Computed values

WCl6 adsorbed on the clean Mo(110) surface, non-dissociative adsorption, θ = 0.89 nm⁻² by vdW-DF2 (remark: at best metastable, as a reacted form is lower in r2SCAN+rVV10) → shortest bond from adsorbate Cl to surface Mo 2.57 Å